[r2SCAN meta-GGA] Rb5SiO4(OH) (C2/m), (001)-oriented surface: E_surf = 0.35 J m-2
[r2SCAN+rVV10] IrS (P4_2/mmc), (112)-oriented surface (remark: perhaps lowered by a distortion): E_surf = 0.79 J m-2
[r2SCAN meta-GGA] Ti6Ga2Ge4C3 (C2/c), (001)-oriented surface: E_surf = 1.51 J m-2
[r2SCAN meta-GGA] hexagonal Laves phase ZrOs2, (11-20)-oriented surface: E_surf = 2.78 J m-2
[r2SCAN meta-GGA] CaZrO3 (R3c), (11-26) surface: E_surf = 1.53 J m-2
[r2SCAN meta-GGA] Sc3RhO6 (R-3), (21-34) surface: E_surf = 1.53 J m-2
[r2SCAN meta-GGA] ScZr3N3 (Pm-3m), (100)-oriented surface: E_surf = 1.49 J m-2
[r2SCAN meta-GGA] Ba12PbZn12ZrS28 (I4/m), (100)-oriented surface: E_surf = 0.60 J m-2